DFT results

r²SCAN+rVV10//rev-vdW-DF2 run on the reaction Ru(EtCp)(dmpd)(g) + 4 CH3CH(CH3)OH(g) → Ru(s) + 4 CH3C(CH3)O(g) + 7 C2H4(g), dmpd: 2,4-dimethylpentadienyl (remark: this method missed its lab check, putting depositions too far uphill) finished: ΔE_el for the reaction = 5.95 eV, Gibbs free energy change at 200 °C for gaseous reactants and products each at 1 bar = 0.11 eV, Gibbs free energy change at 300 °C for gaseous reactants and products each at 1 bar = -0.97 eV, Gibbs free energy change at 400 °C for gaseous reactants and products each at 1 bar = -2.03 eV
rev-vdW-DF2 run on the reaction MoBr4(g) + 2 chd(g) → Mo(s) + 2 C6H6(g) + 4 HBr(g), chd: 1,3-cyclohexadiene (remark: this method missed its lab check, putting depositions too far uphill) finished: ΔE_el for the reaction = 0.44 eV, Gibbs free energy change at 200 °C for gaseous reactants and products each at 1 bar = -1.68 eV, Gibbs free energy change at 300 °C for gaseous reactants and products each at 1 bar = -2.03 eV, Gibbs free energy change at 400 °C for gaseous reactants and products each at 1 bar = -2.38 eV